First-principles data

[HSE06] O vacancy in the vicinity of the a-InGaZnO4/a-SiO2 interface (model no. 2), d = 2.9 Å from interface 1 into a-SiO2, local coordination 2 × Si (remark: one site in one model; a metastable level; the defect moves or rebonds away from this site; includes a wider rearrangement of the stack; the carrier is trapped on other atoms nearby; not converged with the cell's size; this method missed its lab check): trap energy E_T − E_V for the +1/0 transition, with respect to the a-InGaZnO4 valence band = 1.91 eV, E_C − E_t (+1/0, a-InGaZnO4) = 0.71 eV, trap energy E_T − E_V for the +1/0 transition, with respect to the a-SiO2 valence band = 3.23 eV, E_C − E_t (+1/0, a-SiO2) = 4.25 eV
[HISS] near-interface oxygen vacancy in a-Al2O3/a-InGaZnO4, 1.6 Å into the a-InGaZnO4 from interface 2 (remark: one site in one model; one charge is only metastable; the glass itself may hold the carrier; includes a wider rearrangement of the stack; a lower structure may be missing; the same calculation in HSE06 missed its lab check): trap energy E_T − E_V for the +2/+1 transition, with respect to the a-InGaZnO4 valence band = 3.93 eV
[HSE06] V_O–2H complex near the interface of a-HfO2 on a-InGaZnO4, 5.7 Å into the a-HfO2 from interface 1 (remark: one site in one model; one charge is only metastable; the passivant doesn't stay bonded at the defect; includes a wider rearrangement of the stack; this method missed its lab check): trap energy E_T − E_V for the +4/+2 transition, with respect to the a-InGaZnO4 valence band = 3.39 eV